Within r2SCAN+rVV10, cubic AlAs(110) on top of tetragonal CuGaS$_2$(101) is found to have a work of separation of 0.956 J m-2, a closest atomic contact across the interface of 2.28 Å and a dipole potential step across the interface of -0.0528 eV.
rhombohedral AlF$_3$(01-12) on top of hexagonal GaN(10-10) was studied in r2SCAN+rVV10, where its work of separation equals 0.994 J m-2, its closest atomic contact across the interface equals 1.91 Å and its dipole potential step across the interface equals 1.70 eV.
Within r2SCAN+rVV10, a film of Mo(110) on LiCl(001) is found to have an interlayer distance at the interface of 2.72 Å.
an orthorhombic Ti$_9$Se$_2$(010)/M-GdNbO$_4$(110) stack was studied in r2SCAN+rVV10 with HSE06 band edges (remark: this method failed a lab check: a barrier's change between two metals on one substrate; 4f levels left out), where its Schottky barrier to the conduction band equals 1.07 eV and its Schottky barrier to the valence band equals 4.12 eV.
Within HSE06 + SOC, the junction between In$_x$Al$_{1-x}$N (x = 0.0625) and AlN, (10−10) orientation, at the in-plane lattice constant of In$_{0.0625}$Al$_{0.9375}$N is found to have a conduction band offset of AlN with respect to In$_{0.0625}$Al$_{0.9375}$N of 0.421 eV, a calculated bandgap of In$_{0.0625}$Al$_{0.9375}$N of 4.96 eV and a calculated bandgap of AlN of 5.55 eV.
hexagonal TlInS$_2$(0001) covered by zircon-type ZrSiO$_4$(100) was studied in r2SCAN+rVV10 with HSE06 band edges, where its valence band offset of ZrSiO$_4$ with respect to TlInS$_2$ equals -4.72 eV and its conduction band offset of ZrSiO$_4$ with respect to TlInS$_2$ equals 0.984 eV.
Within r2SCAN+rVV10, hexagonal MoSe$_2$(0001) on top of trigonal SrGeTeO$_6$(0001) is found to have a work of separation of 0.318 J m-2, a closest atomic contact across the interface of 3.14 Å and a dipole potential step across the interface of 0.426 eV.
ML PtS$_2$ on a 1T-TaSe$_2$ electrode was studied in r2SCAN+rVV10, where its unrelaxed interfacial cleavage energy equals 0.334 J m-2, its equilibrium interlayer distance d$_{eq}$ equals 3.04 Å, its contact work function equals 4.83 eV and its vacuum level shift on adding the 2D layer equals 0.248 eV.
Within r2SCAN+rVV10, P213 CoSi(100) on Fd-3m Ge(100) is found to have a closest atomic contact across the interface of 2.27 Å and a dipole potential step across the interface of 0.124 eV.
Within a dielectric-dependent hybrid + SOC, the junction between β-Al$_x$In$_{1-x}$GaO$_3$ (x = 0.75) and β-(Al$_x$Ga$_{1-x}$)$_2$O$_3$ (x = 0.375), (001) orientation, at the in-plane lattice constant of β-Ga$_2$O$_3$ (remark: this method failed a lab check: barrier for holes) is found to have a valence band offset of β-Al$_{0.75}$In$_{0.25}$GaO$_3$ with respect to β-Al$_{0.75}$Ga$_{1.25}$O$_3$ of 0.0102 eV.
ferroelectric orthorhombic HfO$_2$(110) on top of cubic Bi$_4$Si$_3$O$_{12}$(110) was studied in r2SCAN+rVV10, where its work of separation equals 1.56 J m-2, its closest atomic contact across the interface equals 1.99 Å and its dipole potential step across the interface equals 0.350 eV.
Within r2SCAN+rVV10 with HSE06 band edges, a hexagonal Ru(0001)/γ-KNO$_3$(11-20) stack (remark: this method failed a lab check: a barrier's change between two metals on one substrate) is found to have a Schottky barrier to the conduction band of 0.510 eV and a Schottky barrier to the valence band of 4.54 eV.
Within r2SCAN+rVV10, hexagonal Hf$_2$S(0001) on top of rhombohedral KHoS$_2$(0001), fit 3 (remark: this method failed a lab check: work of separation) is found to have a work of separation of 0.504 J m-2.
Within r2SCAN+rVV10, body-centered cubic Nb(100) on top of orthorhombic AlInN$_2$(010) [wurtzite (10-10)] (remark: this method failed a lab check: work of separation) is found to have a work of separation of 3.23 J m-2.
Within r2SCAN+rVV10, P63/mmc WB2(0001) on C2/c LuNbO4(110) (remark: this method failed a lab check: work of separation) is found to have a work of separation of 1.35 J m-2.
hexagonal TaB$_2$(0001) on top of cubic TaN(100), fit 2 was studied in r2SCAN+rVV10, where its work of separation equals 3.89 J m-2, its closest atomic contact across the interface equals 2.22 Å and its work function of TaB$_2$ minus that of TaN equals 1.83 eV.